formula, case, functional, remark, energy relative to AbBcA BaCcB stacking at 2 V/nm [meV per unit cell]
bilayer of α-In2Se3 (fourfold side up) on α-In2Se3 (fourfold side down) midway between AbBcA BaCcB and AbBcA CbAaC stacking, "stacking listed bottom to top, anions in uppercase, under an out-of-plane electric field D/ε0, positive pointing up, fixed atomic positions", DFT-LDA, not checked against measurements, 25.56